| formula | system | method | remark | energy of the transition state less that on the clean surface, both relative to the gas [eV] |
|---|---|---|---|---|
| reaction Ru(tmm)(CO)3* + O* → Ru(CH2C(CH)CH2)(CO)3* + OH* on Ru(10-15) precovered with 8.9 O per nm² | 1.69 nm² cell, tmm: trimethylenemethane | optB88-vdW//rev-vdW-DF2 | the same calculation in rev-vdW-DF2 missed its lab check on clean surfaces' barriers; the layer has a lower arrangement that the search missed; the barrier may be far too high, as the path may not begin at the reactant's lowest pose; the layer rearranges into a higher form than its reference, and a lower one may exist; the search may have missed a lower arrangement of the layer; the clean surface's cell may differ in width; the clean surface's value is doubtful | 2.87 |
| the reaction Ir(CH2CHCHCH2)(Cp)* → Ir(CH2CHCCH2)(Cp)* + H* on Ir(111) precovered with 5.6 CO per nm² | 1.61 nm² cell | RPBE//rev-vdW-DF2 | the barrier may be too low, as DFT didn't follow the whole path; the saddle is mainly another motion than the bond's breaking | 0.47 |
| reaction Rh(CH2CHCHCH2)(Cp)* → Rh(Cp)* + CH2CHCHCH2* on Rh(111) precovered with 5.7 NH per nm² | 1.57 nm² cell | optB88-vdW//rev-vdW-DF2 | the same calculation in rev-vdW-DF2 missed its lab check on clean surfaces' barriers; the barrier may be too high, as the path starts above the reactants' lowest state; the saddle has no imaginary mode on a rigid slab; DFT didn't follow the whole path; the clean surface's value is doubtful | 2.04 |